Simulation summary

Q: What does TASK give for vacant O site near the boundary between non-crystalline HfO₂ and non-crystalline InGa₃Zn₂O₈ (within non-crystalline InGa₃Zn₂O₈, 1.4 Å from interface no. 1) (remark: one site in one model; shallow levels aren't counted; includes a wider rearrangement of the stack; a lower structure may be missing)?
A: The stable charge state across the a-InGa₃Zn₂O₈ band gap is 2 e.

Q: What does TASK give for interstitial H near the interface of amorphous Al2O3 on amorphous InGa3Zn2O8 (0.6 Å into the amorphous InGa3Zn2O8 from interface 1, bonded to 1 O at charge +1, bonded to 1 Ga + 1 Zn at charge -1) (remark: one site in one model; shallow levels aren't counted)?
A: The stable charge state across the a-InGa₃Zn₂O₈ band gap is 1 e.